DFT results

B on Al's site next to Ca on Al's site in wurtzite AlN [P63mc] (charge -1, atom: N with 1 B at 1.45 Å, 2 Al at 1.87 Å and 1 Ca at 2.24 Å, 1.5 Å from the defect) was studied in r2SCAN meta-GGA, where its Bader charge of N (ground state) equals -2.28 e and its change in the Bader charge of N (from the perfect crystal) equals 0.12 e.